adsorbed CH₃C(C)CH on Ru(0001) with preadsorbed O at 9.8 atoms/nm² (lateral cell area: 1.02 nm²) was studied in rev-vdW-DF2, where its shortest interfacial C–Ru bond, adsorbate C to surface Ru equals 1.98 Å, its longest carbon-carbon bond length in the adsorbate equals 1.50 Å and its C–H bond distance in the adsorbate equals 1.10 Å. Within RPBE//rev-vdW-DF2, the conversion of Ta(NH₂)I₂* + H* to Ta(NH₂)I* + HI* on the N termination of ε-TaN(101̄1) (remark: a much lower path may exist; no saddle, and the path may rise further) is found to have an E_a along the proposed path (from separately adsorbed reactants) of 3.01 eV. Within PBEsol on r²SCAN+rVV10 geometries, a free-standing (111) film of 5 cation layers cut from cubic (Fm-3m) HfO2 (with 4 H2O taken up on each face per 44 Å² cell) (remark: not checked against measurements; the film left that phase as it relaxed, and what it became depends on the search) is found to have a surface excess energy per unit area relative to the parent crystal and gaseous H₂O at 0 K, averaged over both sides of -0.635 J m-2 and a ΔE vs. bulk m-phase (P21/c) and free H₂O at 0 K of 29.0 meV per cation. Within r²SCAN+rVV10, Ru(EtCp)2 adsorbed on 4H-SiC(0001), with one H on each top Si atom (adsorbed as the whole molecule, 1.02 per square nanometre) is found to have an E_def(surface) of 0.00 eV, an E_def(adsorbate) of 0.04 eV, an adsorbate-surface interaction energy E_int at the adsorbed geometry of -0.56 eV and an E_ads,nl (nonlocal dispersion part of the adsorption energy) of -0.52 eV. SiHCl adsorbed on the (010) surface of ScSi with mixed Sc/Si termination (lattice parameters c < a < b) was studied in RPBE//rev-vdW-DF2 (remark: the same calculation in rev-vdW-DF2 missed its lab check; some starts fell apart, so it may be short-lived), where its formation energy relative to SiH₄(g), HCl(g) and H₂(g) equals -1.29 eV. A W atom (bonded to 14 W at 2.69 to 3.27 Å; 3.2 Å into the electrode from the electrode's outer plane that the polarization points towards) in a stack of orthorhombic Hf₀.₅Zr₀.₅O₂ capacitor with W(001) electrodes and 6.0 excess oxygen atoms per nm² was studied in r2SCAN (remark: one small model of the interface; the stack has a lower, rebuilt form), where its ground-state QTAIM charge of W equals 0.05 e. B on Mg's site in MgAl2O4 spinel [Fd-3m] was studied in HSE06 (remark: a lower state may be missing; a further charge may be stable; this method missed its lab check), where its maximum stable charge state, q_max equals 1 e and its minimum stable charge state equals -1 e. An O atom (bonded to 3 In and 1 Ga; 3.79 Å from the defect) at interstitial H (charge -1; as a hydroxyl; nearest metals Zn at 2.3 Å, Ga at 2.5 Å, Zn at 2.8 Å, Ga at 2.9 Å and Ga at 3.2 Å) in non-crystalline InGaZnO₄ was studied in r2SCAN (remark: such values missed their lab check; a learned potential made the glass; it may ionize in a larger cell; metals trap two of the electrons, and in HSE06 such forms are almost never as stable as charge +1; includes a lasting rearrangement of the glass; the sign means little, as η is near 1), where its NQCC C_Q for ¹⁷O equals -2.09 MHz and its asymmetry parameter of the nuclear quadrupole interaction equals 0.99. the aqueous conversion of [Al(C6H8N3O2)(H2O)3]²⁺ (octahedral, singlet, ligand bound by 1 amine N, 1 carboxyl O and 1 ring N, protonated at ring N) to [Al(C6H9N3O2)(OH)(H2O)3]²⁺ (octahedral, singlet, ligand bound by 1 carboxyl O and 1 ring N, protonated at amine N and ring N) (balanced by liquid water; ligand, in any protonation state: L-histidinate) was studied in ωB97M-V/SMD//B3LYP-D4 with no outer waters (remark: not checked against measurements), where its ΔG°(25 °C) equals 11.5 kJ/mol. gaseous Sb (name: antimony atom) was studied in ωB97M-V//ωB97X-D3(BJ) (remark: not checked against measurements), where its adiabatic electron affinity (EA_a) equals 1.07 eV. the reaction between adsorbed Ir(CH₂CHCH₂)(CO)₃ and one hydrogen adatom yielding surface-bound Ir(CO)₃ and CH₃CHCH₂ on the Si-terminated (011) face of IrSi (axes chosen so that b < a < c) was studied in optB88-vdW//rev-vdW-DF2 (remark: the same calculation in rev-vdW-DF2 missed its lab check; a much lower path may exist; DFT didn't follow the whole path), where its E_act vs. separately adsorbed reactants equals 1.62 eV. The reaction Mo(CO)5* + H2 → Mo(CO)5(H2) (which leaves the surface) on hydroxylated monoclinic ZrO2(-111), with 4.5 bridging OH per nm², carrying the product of Mo(CO)6 → Mo(CO)5* + CO (in-plane cell area 1.33 nm², pressure of the gas 10 Pa) was studied in transition-state theory on ωB97M-V//r²SCAN+rVV10 (remark: not checked against measurements), where its common logarithm of the net per-site reaction rate in s⁻¹ at 150 °C, competition from other reactions ignored equals -6.2, its common logarithm of the net per-site reaction rate in s⁻¹ at 250 °C, competition from other reactions ignored equals -4.4, its common logarithm of the net per-site reaction rate in s⁻¹ at 350 °C, competition from other reactions ignored equals -3.1 and its common logarithm of the net per-site reaction rate in s⁻¹ at 450 °C, competition from other reactions ignored equals -2.2.